Within transition-state theory on HSE06-D3(BJ)//r2SCAN+rVV10, bis(cyclopentadienyl)ruthenium adsorbed on a full inhibitor layer of butylphosphonic acid (bound by BuPO3H2 + OH* → PC4H10O3* + H2O; 3.4 per nm²) on amorphous SiO$_2$ with 4.1×10¹⁴ OH/cm² (1.45 nm² cell) (remark: not checked against measurements; one patch of a glass that a learned potential made; the slab has a lower form; with estimated vibrations) is found to have a molecular desorption activation energy from the local Arrhenius slope at 250 °C of 0.69 eV, a log10 of the molecular desorption rate constant in s⁻¹ at 150 °C of 8.1, a log10 of the molecular desorption rate constant in s⁻¹ at 250 °C of 9.7 and a log10 of the molecular desorption rate constant in s⁻¹ at 350 °C of 10.7.